Computed values

| crystal | space group | case | theory | remark | result |
|---|---|---|---|---|---|
| reaction Co(cyclo[CCHCHCHCH])* → Co* + cyclo[CCHCHCHCH]* on Co/Si-terminated CoSi(100) precovered with 15.4 Si per nm² | - | 1.17 nm² cell | RPBE//rev-vdW-DF2 | the barrier may be too high, as the path starts above the reactants' lowest state; the saddle has no imaginary mode on a rigid slab; the clean surface's value is doubtful | ΔΔE_TS (covered − clean, each vs. gas phase) -0.60 eV |
| Ag_S in free-standing monolayer 2H-WS₂ | - | - | HSE06 | such values missed their lab check | (+1/0) CTL above the VBM 0.94 eV; (+1/0) CTL below the CBM 1.43 eV; (+1/0) charge transition level relative to the vacuum level -5.18 eV; (0/-1) CTL above the VBM 2.01 eV; (0/-1) CTL below the CBM 0.35 eV; (0/-1) charge transition level relative to the vacuum level -4.10 eV |
| a-Si₃N₄ surface bearing 4.3 NH₂ groups and 4.3 NH groups per nm² | - | reaction N-[C2H6ClSi]* + Ru(EtCp)2 → N-Ru(EtCp)* + [C2H6ClSi]EtCp (Ru(EtCp)2 = bis(ethylcyclopentadienyl)ruthenium) at a full inhibitor layer of dichlorodimethylsilane (bound by SiMe2Cl2 + H* → SiC2H6Cl* + HCl; 2.6 per nm²), 1.16 nm² cell, gas at 10 Pa | transition-state theory on ωB97M-V//r2SCAN+rVV10 | not checked against measurements; from a constrained structure, not a true saddle; its edge-sharing tetrahedra may be unusually reactive; one patch of a glass that a learned potential made; the final products' energy is unknown; the slab has a lower form; with estimated vibrations | log10 of the net rate per site in s⁻¹ at 150 °C, ignoring competing reactions -65.1; log10 of the net rate per site in s⁻¹ at 250 °C, ignoring competing reactions -53.0; log10 of the net rate per site in s⁻¹ at 350 °C, ignoring competing reactions -44.7 |
| hydrogen-terminated silicon (100)-(2×1) with singly capped dimer atoms and 1.7 × 10¹⁴ cm⁻² of bromine in place of hydrogen | - | recoil ejection of Br from the surface, kick along the outward normal to the Br atom, which has 1 Br-Si bond to the surface and is outermost, 1.18 nm² cell at 0 K | r2SCAN molecular dynamics | this method missed its lab check on differences between elements' cohesive energies; from the kinematics of one elastic head-on hit from behind, so not a sputtering threshold | E_min for He ions to deliver the threshold recoil 26.5 eV; E_min for Ne ions to deliver the threshold recoil 7.49 eV; E_min for Ar ions to deliver the threshold recoil 5.42 eV; E_min for Kr ions to deliver the threshold recoil 4.82 eV; E_min for Xe ions to deliver the threshold recoil 5.12 eV; electron energy at which the maximum energy transfer T_max equals the threshold recoil energy 153 keV |
| single Si-for-Ni substitution 2.1 Å under the mixed Al–Ni termination of NiAl(110) | - | - | RPBE on rescaled rev-vdW-DF2 geometries | the same calculation in rev-vdW-DF2 missed its lab check on pure metals | Si-for-Ni substitutional energy E_subst (reference states: pure solid Si, pure ferromagnetic solid Ni) 1.55 eV; ΔE_seg (this site minus the equivalent site at 4.2 Å depth) -0.51 eV |
| SiH₂I₂* → SiH₂I* + I* on the Si-terminated NiSi₂(111) surface | - | - | rev-vdW-DF2 | this method missed its lab check | Ea from the adsorbed reactant 0.24 eV; transition-state energy relative to the gas-phase reactant -0.30 eV |
| the reaction cyclo[C(CH3)CH2CH2CHCH]* → MeCpH* + H* on Si-terminated PtSi(011) (axes b < a < c) | - | MeCpH: 1-methylcyclopentadiene | harmonic transition-state theory on optB88-vdW//rev-vdW-DF2 | the same calculation in rev-vdW-DF2 missed its lab check on barriers | log10(kf/s⁻¹) at 200 °C 5.4; log10(kf/s⁻¹) at 300 °C 6.9; log10(kf/s⁻¹) at 400 °C 8.0; log10 kb (s⁻¹ per site, unit coverages) at 300 °C 2.0 |
| H-covered GaN(0001), with one Si atom in the nearest like top site that isn't bonded to the site | - | reaction H* + H* → H2(g) (recombinative desorption) at two neighbouring top atoms (Ga-H and Ga-H), H on three top atoms in four, 1.05 nm² cell | transition-state theory on HSE06-D3(BJ)//r2SCAN+rVV10 | r2SCAN+rVV10 missed its lab check on barriers; the products lie above the transition state | log₁₀ of the first-order rate constant for barrier crossing at 700 °C, in s⁻¹ 2.5; log₁₀ of the first-order rate constant for barrier crossing at 900 °C, in s⁻¹ 4.4; log₁₀ of the first-order rate constant for barrier crossing at 1100 °C, in s⁻¹ 5.7 |
| (111)-oriented TiN terminated by a full monolayer of fluorine instead of the next plane of nitrogen | - | reaction F* + BuSH → SBu* + HF (BuSH = butanethiol), 0.93 nm² cell, gas at 10 Pa | transition-state theory on optB88-vdW//r2SCAN+rVV10 | not checked against measurements | Ea for desorption of the gaseous product (Arrhenius, 250 °C) 0.25 eV; base-10 logarithm of the product desorption rate constant in s⁻¹ at 250 °C 12.3 |
| gas-phase reaction Al(CH3CH(CH2)CH3)2(dmap) → Al(CH3CH(CH2)CH3)(dmap) + CH3CH(CH2)CH3 | - | dmap: 1-dimethylamino-2-propoxide | ωB97M-V//PBE0-D3(BJ) | not checked against measurements | reaction enthalpy ΔrH at T = 298 K 362.6 kJ mol⁻¹ |
| ALD surface step H₂* + F* → HF* + H* on Mo(110) with 7.1 nm⁻² of preadsorbed F | - | 1.12 nm² cell | rev-vdW-DF2 | not checked against measurements; the layer rearranges into a higher form than its reference, and a lower one may exist; an adsorbed state may be short-lived | ΔE_rxn (species adsorbed separately) 0.33 eV |
| bare C54 TiSi₂(001) surface | - | reaction Ru(EtCp)(NC4H4) → Ru(EtCp)* + NC4H4* (Ru(EtCp)(NC4H4) = (ethylcyclopentadienyl)(pyrrolyl)ruthenium), 1.57 nm² cell | optB88-vdW//r2SCAN+rVV10 | r2SCAN+rVV10 missed its lab check on barriers; a higher saddle may lie on the way; the slab has a lower form | ΔE‡ relative to the separated reactants -3.85 eV |
| InGaZnO4 | P2/m | vacancy of In next to a vacancy of O, Ga and Zn ordered in rows, charge 0, spin 1/2, on the In site with 6 O at a mean 2.19 Å and the O site with 3 In and 1 Zn at a mean 2.12 Å, about Cs symmetry, nucleus: O with 1 Zn at 2.02 Å and 2 In at 2.22 Å, with the most spin | DD-PBE0 on HSE06 geometries | - | isotropic part of the ¹⁷O hyperfine tensor -50.5 MHz; oxygen-17 anisotropic hyperfine constant b, defined by A∥ = a + 2b -133 MHz; CQ(¹⁷O) -14.6 MHz; net unpaired spin inside the atomic Voronoi polyhedron 0.927 electrons |
| surface reaction CCHCHCHO(ads) + O(ads) → CCHCHCO(ads) + OH(ads) on W(110) | - | - | rev-vdW-DF2 | this method missed its lab check | reaction barrier referenced to the separately adsorbed reactants 1.59 eV |
| O vacancy in the vicinity of the a-InGaZn₄O₇/a-Al₂O₃ interface | - | 0.4 Å into the amorphous Al2O3 from interface 2, at a site bonded to 2 Al + 1 In, Fermi level at the VBM of amorphous InGaZn4O7, against O2 molecules | HSE06 | one site in one model; a nearby site is lower; a lower state of another sort isn't counted; includes a wider rearrangement of the stack; not converged with the cell's size; an unsure charge correction; a lower structure may be missing; not checked against measurements | ΔHf (q = +2) -0.90 eV |
| H diffusing outward at the Ir(111) surface | - | the most weakly bound atom of an adsorbed layer of 15.5 H atoms/nm² (9 per cell), with the others left on the surface, from its most stable site up to 2.15 Å deep to that on the surface, no tunneling | RPBE + harmonic transition-state theory on rescaled rev-vdW-DF2 geometries and vibrations | not checked against measurements; a lower route may have been missed; rough, as the saddle is mainly a motion of other atoms; almost no barrier, so only a formal rate | log₁₀(k/s⁻¹) at 200 °C 13.0; log₁₀(k/s⁻¹) at 300 °C 13.1; log₁₀(k/s⁻¹) at 400 °C 13.1 |